Q: What does DFT-r2SCAN give for Al1 Mn1 Ni1 Pt1 in I-4m2?
A: The ħω_p (intraband, unscreened) is 6.44 eV, the lowest principal unscreened plasma frequency is 5.43 eV, the ħω of the lowest plasmon is 16.42 eV, the localized surface plasmon resonance quality factor −ε1/ε2 at 633 nm is 0.04, the solar absorptance at zero transmittance is 40 % and the visible transmittance T_vis at a film thickness of 10 nm is 32 %.

Q: What does DFT-r2SCAN give for Sc2RhGa in Fm-3m?
A: The ħω_p (intraband, unscreened) is 5.29 eV, the ħω of the lowest plasmon is 13.53 eV, the solar absorptance at zero transmittance is 44 %, the visible transmittance T_vis at a film thickness of 10 nm is 54 % and the interband ε2 averaged over 800–2500 nm is 27.

Q: What does DFT-r2SCAN give for Mo4 Sc1 Zr1 in F-43m?
A: The ħω_p (intraband, unscreened) is 4.94 eV, the ħω of the lowest plasmon is 10.38 eV, the localized surface plasmon resonance quality factor −ε1/ε2 at 633 nm is 0.09, the solar absorptance at zero transmittance is 34 %, the visible transmittance T_vis at a film thickness of 10 nm is 11 % and the interband ε2 averaged over 800–2500 nm is 51.

Task: estimate the r2SCAN+rVV10 result for MgBi2 in I4/mmm.
Answer: ħω_p (intraband, unscreened) 7.43 eV, lowest principal unscreened plasma frequency 4.35 eV, ħω of the lowest plasmon 14.72 eV, localized surface plasmon resonance quality factor −ε1/ε2 at 633 nm 0.48, solar absorptance at zero transmittance 27 % and visible transmittance T_vis at a film thickness of 10 nm 30 %